Computed values

[RPBE] Ni-decorated Σ9 [1-10] (221) symmetrical tilt GB in CsCl-type RuAl (Ni on Al sites), 1.25 solute atoms per nm² (remark: not checked against measurements): segregation energy from the same sort of site in bulk RuAl (negative if bound) at the most stable site = -0.22 eV